Computed values

Formula & Space group & System & Method & Remark & Result \\
\hline
orthorhombic ordered InSe₀.₅S₀.₅ & Pmn2₁ & neutral S-on-Se antisite defect, 32-atom supercell & r2SCAN+D3(BJ) & doubtful & calculated largest gap near E_F 1.207 eV; calculated energy separation between the highest filled and lowest empty states 1.207 eV \\
monoclinic ordered Cd₀.₄Zn₀.₆S₀.₈Se₀.₂ & Cm & - & HSE06@PBE & - & calculated largest gap near E_F 1.556 eV; calculated energy separation between the highest filled and lowest empty states 1.556 eV \\
tetragonal MoPO₅ & P4/n & neutral P-on-Mo antisite defect, 28-atom supercell & HSE06 & doubtful & calculated largest gap near E_F 2.579 eV \\
Zn3S2Se & R3m & Cl substituting for S (site 2 of 4), 8.33% Cl & r2SCAN & - & calculated largest gap near E_F 1.974 eV; calculated energy separation between the highest filled and lowest empty states 0.000 eV \\
SnSi7Ge8 & I-4m2 & neutral H interstitial, 32-atom cell & PBE & doubtful & calculated largest gap near E_F 0.279 eV \\
rhombohedral rhodium trifluoride & R3̄c & - & HSE06@PBE & - & calculated largest gap near E_F 2.597 eV; calculated energy separation between the highest filled and lowest empty states 2.597 eV \\
scheelite-type BaWO4 & I41/a & neutral O interstitial, 24-atom cell & HSE06@PBE & - & calculated largest gap near E_F 5.855 eV; calculated energy separation between the highest filled and lowest empty states 5.855 eV \\
orthorhombic ordered Ge₀.₇₅Si₀.₂₅O₂ & Cmmm & N dopant on an O site (site 3 of 3), 1 of 16 replaced & SCAN & - & calculated largest gap near E_F 1.773 eV; calculated energy separation between the highest filled and lowest empty states 1.773 eV \\
trigonal ordered Cd₀.₅Zn₀.₅O & P3m1 & (0001) biaxial strain ε_∥ = -2.4%, ordered-cell indexing & HSE06 & - & calculated largest gap near E_F 1.411 eV; calculated energy separation between the highest filled and lowest empty states 1.411 eV \\
rhombohedral ordered ScGa₀.₅Al₀.₅O₃ & R3 & neutral Sc vacancy (site 2 of 2), 40-atom supercell & PBEsol & - & calculated largest gap near E_F 4.311 eV; calculated energy separation between the highest filled and lowest empty states 0.000 eV \\
K6BiSbS8 & Cm & Sr substituting for K (site 1 of 4), 8.33% Sr & WC & - & calculated largest gap near E_F 1.298 eV; calculated energy separation between the highest filled and lowest empty states 0.000 eV \\
WMoSe2Te2 & P-6m2 & - & rev-vdW-DF2 & - & calculated largest gap near E_F 0.762 eV; calculated energy separation between the highest filled and lowest empty states 0.762 eV \\